Within r2SCAN+rVV10 shifted to the HSE06 gap, C8H14CaCl2N6O4 (P-1, triclinic) is found to have a direct absorption onset at α = 1 μm⁻¹ of 4.91 eV, a theoretical absorption edge offset above Eg of 0.04 eV, a direct absorption onset at α = 10 μm⁻¹ of 4.93 eV, an absorption coefficient at 589 nm from direct transitions of 0.00 per μm and a photovoltaic efficiency limit of a 0.5 μm film from direct optical transitions of 0.0 %. Al2BaPdPt (P4/nmm, tetragonal) was studied in r²SCAN, where its absorption cross section per unit volume of a small sphere in water from 400 to 700 nm equals 31 μm²/μm³ and its absorption cross section per unit volume of a small sphere in water from 700 to 1350 nm equals 5.1 μm²/μm³. Within r²SCAN, In19La5Pd2 (P4/mmm, tetragonal) is found to have an elastic stiffness constant C11 of 105 GPa, an elastic stiffness constant C12 of 36.2 GPa, an elastic stiffness constant C13 of 39.0 GPa, an elastic stiffness constant C33 of 105 GPa, an elastic stiffness constant C44 of 30.1 GPa and an elastic stiffness constant C66 of 32.6 GPa. Within r²SCAN, CaCuMg14O16 (P4/mmm, tetragonal) is found to have a bandgap pressure coefficient αP of -4.8 meV/GPa, a theoretical bandgap volume deformation potential αV of 0.77 eV and a bulk modulus under hydrostatic loading of 161 GPa.